[TiO(C3H2O4)(H2O)3] dissolved in water, octahedral, singlet, ligand bound by 2 carboxyl O; ligand, in any protonation state: malonate by B3LYP-D4/C-PCM with 12 explicit outer waters => average distance from titanium to the coordinated carboxyl oxygen 1.992 Å, average titanium–oxo bond length 1.644 Å, average Ti–O_w bond distance 2.243 Å, number of solute–H···OH₂ hydrogen bonds to the outer waters 6, number of H-bonds accepted from outer-shell waters 6
[TiO(C2O4)(OH)2]2- (solvent: water), square pyramidal, singlet, ligand bound by 2 carboxyl O; ligand, in any protonation state: oxalate by B3LYP-D4/C-PCM with 12 explicit outer waters => average distance from titanium to the coordinated carboxyl oxygen 2.096 Å, average titanium–oxo bond length 1.691 Å, average Ti–OH bond length 1.901 Å, number of solute–H···OH₂ hydrogen bonds to the outer waters 2, number of H-bonds accepted from outer-shell waters 9